DFT results

crystal, space group, case, theory, remark, result
Sb₂SnTeSe₄, "P1, #1", -, HSE06+D3, -, mean distance from Te to its 2 nearest neighbours 2.793 Å
Sr₂MnTeO₆(100) surface, "I4/m, #87", 8.4 Å film, r2SCAN+rVV10, not the ground state, surface energy 1.00 J/m2
RaGaAs, P3m1, "(11-20) surface, 6.5 Å film", HSE06, -, theoretical band gap 0.59 eV
Ir₂AuTe₄, "Fd-3m, #227", "Br(Te), 1 in 32", r²SCAN, -, density of states within about 0.4 eV of the Fermi level 0.351 states/eV per atom
SrCa₂YSe₄, "P2/m, #10", -, AM05, -, density of states within about 0.4 eV of the Fermi level 0.277 states/eV per atom
ordered Sc₀.₇₅In₀.₁₂₅Al₀.₁₂₅N, "P-42m, #111", "V(Sc)[0] (site 3 of 3), 32-atom cell, from the pure elements", r²SCAN, -, formation energy 11.18 eV
Pb₃SeTe₂(001) surface, "Immm, #71", 20.1 Å film, HSE06, -, ionization potential 4.91 eV
WMn2Si, P4/mmm, "Ga substituting for Si, 1 in 8", SCAN+rVV10, doubtful: it includes the strain energy of another functional's geometry, substitution energy 0.96 eV